O–Sn_Si–O hop of Ge at a roughened Si(001)/SiO₂ interface (Sn at the Si⁴⁺ position, around 13, θ(Si–O–Si) = 132° and 121°); PET-MAD (a learned potential); formation energy E_f relative to the atom in bulk crystalline Si 0.833 eV; hop reaction energy (EFS − EIS) 0.758 eV